Simulation summary

formula, case, functional, remark, result
bare (111) face of copper, "reaction [C4H10O3Si]H* + Ru(EtCp)2 → [C4H10O3Si]Ru(EtCp)* + EtCpH (Ru(EtCp)2 = bis(ethylcyclopentadienyl)ruthenium) at a full inhibitor layer of butyltrihydroxysilane (bound by Si(nBu)(OH)3 → SiC4H11O3* + ½ H2; 5.4 per nm²), less one molecule per cell,, lateral cell area: 1.48 nm²", optB88-vdW//r²SCAN+rVV10, "not checked against measurements; from a constrained structure, not a true saddle; the reference layer relaxed to a lower form", energy of the transition state with respect to the separated reactants 3.93 eV; activation energy from the adsorbed state 4.70 eV
bare Ru(0001), "reaction [C6H6N]* + Hf(MeCp)2Me2 → Me* + [C6H6N]Hf(MeCp)2Me* (Hf(MeCp)2Me2 = dimethylbis(methylcyclopentadienyl)hafnium) at a full inhibitor layer of aniline (bound by aniline → C6H6N* + ½ H2; 1.9 per nm²), less one molecule per cell,, 1.57 nm² cell, gas at 10 Pa", transition-state theory on rev-vdW-DF2//r²SCAN+rVV10, "not checked against measurements; from a constrained structure, not a true saddle; the product can fall back, so it assumes a further step that takes 1 s; the true top may be higher; with estimated vibrations", "log10(net TOF / s⁻¹) at 150 °C, without competing reactions -2.3; log10(net TOF / s⁻¹) at 250 °C, without competing reactions -1.7; log10(net TOF / s⁻¹) at 350 °C, without competing reactions -1.5"
bare (100) face of TiN, "Mo(CO)6 adsorbed on a full inhibitor layer of diethyl sulfide (bound by Et2S → C2H5S* + C2H5*; 2.2 per nm²), less one molecule per cell,, 1.78 nm² supercell, gas pressure 10 Pa", transition-state theory on r²SCAN+rVV10, "not checked against measurements; the inhibitors move aside, over an unknown barrier; with estimated vibrations", "log10 θ_mol,eq (fractional, non-reactive) at 250 °C -2.9"
bare W(110), "reaction [C6H5N]H* + HfCp(OMe)3 → [C6H5N]Hf(C5H5)(OMe)2* + MeOH (HfCp(OMe)3 = (cyclopentadienyl)trimethoxohafnium) at a full inhibitor layer of aniline (bound by aniline → C6H6N* + ½ H2; 2.7 per nm²), 1.48 nm² cell", r²SCAN+rVV10, not checked against measurements, energy of the transition state with respect to the separated reactants 0.02 eV; activation energy from the adsorbed state 0.93 eV; ΔEr for forming the adsorbed products from the non-interacting reactants -0.23 eV; reaction energy between isolated reactants and isolated products 0.32 eV
a-SiO2 slab with 4.1 surface OH per nm², "reaction O-[C3H9Si]* + Mn(iPr-amd)2 → O-Mn(iPr-amd)* + [C3H9Si]iPr-amd (Mn(iPr-amd)2 = bis(N,N'-diisopropylacetamidinato)manganese) at a full inhibitor layer of (dimethylamino)trimethylsilane (bound by SiMe3(NMe2) + H* → SiC3H9* + C2H7N; 2.8 per nm²), less one molecule per cell,, 1.45 nm² supercell, gas pressure 10 Pa", transition-state theory on rev-vdW-DF2//r²SCAN+rVV10, not checked against measurements; a higher saddle may lie on the way; an unconfirmed saddle; crowded by its periodic images; one patch of a glass that a learned potential made; the slab has a lower form; with estimated vibrations, "log10(net TOF / s⁻¹) at 150 °C, without competing reactions -33.6; log10(net TOF / s⁻¹) at 250 °C, without competing reactions -28.3; log10(net TOF / s⁻¹) at 350 °C, without competing reactions -24.7"
"disordered RuO2 layer on Ru(0001), with 3.8 OH per nm² (a model of ruthenium's native oxide), carrying the product of O-H* + MoO2Br2 → O-MoO2Br* + HBr", "reaction MoO2Br* + H2 → MoHOBr(OH)*, lateral cell area: 1.57 nm²", r²SCAN+rVV10, one patch of a glass that a learned potential made, QTAIM charge of the reacting Mo atom at the transition state 2.49 e; QTAIM charge of the reacting O atom at the transition state -1.03 e
"Si(100)-(2×1), with one H on each dimer atom", "bis(cyclopentadienyl)nickel adsorbed, 1.18 nm² cell, gas at 10 Pa", transition-state theory on optB88-vdW//r²SCAN+rVV10, not checked against measurements, "log10 θ_mol,eq (fractional, non-reactive) at 250 °C -6.6"
a-HfO2 slab with 6.7 surface OH per nm², "reaction Mo(cht)(CO)3 → Mo(cht)(CO)2* + CO (Mo(cht)(CO)3 = tricarbonyl(cycloheptatriene)molybdenum), 1.19 nm² supercell, gas pressure 10 Pa", transition-state theory on rev-vdW-DF2//r²SCAN+rVV10, not checked against measurements; one patch of a glass that a learned potential made, "Arrhenius activation energy of the gaseous product's desorption step, 250 °C 0.12 eV; log10 of the rate coefficient for desorption of the gaseous product in s⁻¹ at 250 °C 12.8"
amorphous MoO3 with 4.1 OH per nm² (a model of molybdenum's native oxide), "reaction [C5H4N]H* + HfCl4 → [C5H4N]HfCl3* + HCl at a full inhibitor layer of pyridine (bound by pyridine → C5H4N* + H*; 2.0 per nm²), 1.46 nm² cell", r²SCAN+rVV10, "not checked against measurements; from a constrained structure, not a true saddle; one patch of a glass that a learned potential made", energy of the transition state with respect to the separated reactants 0.31 eV
a-Al2O3 slab with 7.2 surface OH per nm², "reaction O-[C8H11O2Si]* + MoCl5 → O-MoCl4* + [C8H11O2Si]Cl at a full inhibitor layer of trimethoxy(phenyl)silane (bound by SiPh(OMe)3 + H* → SiC8H11O2* + CH4O; 1.8 per nm²), 1.11 nm² supercell, gas pressure 10 Pa", transition-state theory on HSE06-D3(BJ)//r²SCAN+rVV10, not checked against measurements; an unconfirmed saddle; one patch of a glass that a learned potential made; the slab has a lower form; with estimated vibrations, "Arrhenius activation energy of the reaction from the adsorbed state at 400 °C 0.96 eV; log10(k/s⁻¹) from the adsorbed state at 400 °C 6.2; base-10 logarithm of the reactive sticking coefficient, 400 °C -4.8"
bare (110) face of molybdenum, "Mo(CO)6 adsorbed on a full inhibitor layer of iodoethane (bound by EtI → C2H5* + I*; 2.6 per nm²), less one molecule per cell,, lateral cell area: 1.54 nm²", rev-vdW-DF2//r²SCAN+rVV10, not checked against measurements; it binds more strongly between the inhibitors, energy change on adsorption of the intact molecule (negative if bound) -0.53 eV
a-Si3N4 with an areal density of 4.3 per nm² for NH2 and 4.3 per nm² for NH, "HfCl4 adsorbed on a full inhibitor layer of (3-aminopropyl)triethoxysilane (bound by APTES → SiC9H22NO3* + H*; 1.7 per nm²), less one molecule per cell,, lateral cell area: 1.16 nm²", transition-state theory on rev-vdW-DF2//r²SCAN+rVV10, not checked against measurements; one patch of a glass that a learned potential made; the slab has a lower form; with estimated vibrations, Arrhenius E_des for intact molecular desorption at 250 °C 2.10 eV; log10 k_des (k_des in s⁻¹) for desorption of the intact molecule at 150 °C -6.3; log10 k_des (k_des in s⁻¹) for desorption of the intact molecule at 250 °C -1.5; log10 k_des (k_des in s⁻¹) for desorption of the intact molecule at 350 °C 1.8